First-principles data

sX-LDA gives dizirconium silicide (P4/nmm) a DOS near EF (about ±0.4 eV) of 0.645 states/eV per atom.

TPSS predicts that Ga1 La1 Se2 (Pmn2_1) has a calculated energy band gap of 1.70 eV.

rev-vdW-DF2 gives a sheet of Po2Bi2S (two layers, parallel, Po over S) a bilayer binding energy of 0.336 J m-2.

rev-vdW-DF2 predicts that Br2 Ca1 Pb1 Se2 Tl2 (R3m) (2 + 2 superlattice) has a ΔHf of -1.14 eV/atom.

r²SCAN predicts that HfFeZn2Ag2 (Imm2) (1 + 1 superlattice) has a ΔHf of 0.11 eV/atom.

r2SCAN+D3(BJ) predicts that S5 Se2 Sn2 Te1 Zr2 (P3m1) (2 + 2 superlattice) has a DOS near EF (about ±0.4 eV) of 0.157 states/eV per atom.

HSE gives BaSrCuO3 (Pmmm) (1 + 1 superlattice) (remark: doubtful) a net magnetization of 0.04 μB/atom.

MACE-MPA-0 (machine-learned potential) predicts that Al1 Cr5 Ga1 Mo1 (Pmm2) (1 + 1 superlattice) has a ΔHf of -0.03 eV/atom.

r²SCAN predicts that La2 O2 S1 Te1 (Aem2) (2 + 2 superlattice) has an average volume per atom of 21.5 A^3/atom.

MS-PBEl predicts that RuO2 (Pa-3) has a calculated energy band gap of 0.00 eV. In the lab, RuO2 (rutile, P42/mnm) shows a band gap of 0 eV (metallic, no gap).

GGA-PBEsol predicts that Ba1 Co1 Ga2 Mg1 (P4/mmm) has a ΔHf of -0.31 eV/atom.

SevenNet-0 (machine-learned potential) predicts that Bi2 Cu1 Fe3 Sb2 Te4 (P1) (2 + 2 superlattice) (remark: not the ground state; doubtful: it relaxed to a cell whose proportions differ from the given one's by over 8%) has an incompressibility of 22 GPa.